Simulation summary

compound  space group  case  theory  result
tetragonal Cu8 Sb1  I4/mmm  -  r2SCAN+SOC  ΔE_f 0.07 eV/atom
tetragonal Al1 Cu1 Pt2  P4/mmm  substitutional Sb on the Cu site, 1 in every 8 substituted  DFT-PBEsol  DOS within ~0.4 eV of E_F 0.281 states/eV per atom
tetragonal Na1 O2 Rb5 Te1  P4/mmm  substitutional As on the Te site, 1 in every 4 substituted  DFT-r2SCAN  total spin moment per cell 1 μB
HfZr2Ti2N5  Immm  neutral Ti-on-Zr antisite, 50-atom cell, from the pure elements  MACE-MPA-0 (machine-learned potential)  E_form -0.01 eV